Calculated properties

uncovered (111) face of nickel, surface Ni atom (bonded to H and 9 Ni, and to S of the adsorbate; 0.1 Å above the adsorbate-free surface's top heavy atom) beside reacted EtSH (split into C2H5S (on Ni) and H (on Ni)), at a coverage of 1.20/nm² | PBEsol ΔSCF on r2SCAN+rVV10 geometries (remark: its lab check passed, but had no case like this; other products may be lower; about the mean of a spin-split line) | ΔBE(Ni 2p3/2) vs. the substrate peak 0.25 eV